First-principles data

According to MACE-MPA-0 (machine-learned potential), the (100) surface of Cu2FeSnS4 [I-42m] (8.1 Å film) (remark: not the ground state) has a surface energy of 0.61 J m-2.

At the HISS level, the (11-20) surface of Mg2Cd3S5 [R-3m] (3.8 Å film) (remark: doubtful: it includes the strain energy of another functional's geometry) shows a surface energy of 0.56 J m-2.

According to SevenNet-0 (machine-learned potential), a (010)-oriented surface of RbSb [No. 14] (7.2 Å film) has a surface energy of 0.20 J m-2.

According to r2SCAN+SOC, a (001)-oriented surface of V₁₀Mo [No. 12] (5.6 Å film) (remark: doubtful: it includes the strain energy of another functional's geometry) has a surface energy of 3.16 J m-2.